Calculated properties

* CuAu4 in I4/m, No. 87: TM (remark: doubtful: it includes the strain energy of another functional's geometry) ΔH_f 0.0 eV/atom
* AuLaS2 in Pmma, No. 51: r2SCAN ΔH_f -1.5 eV/atom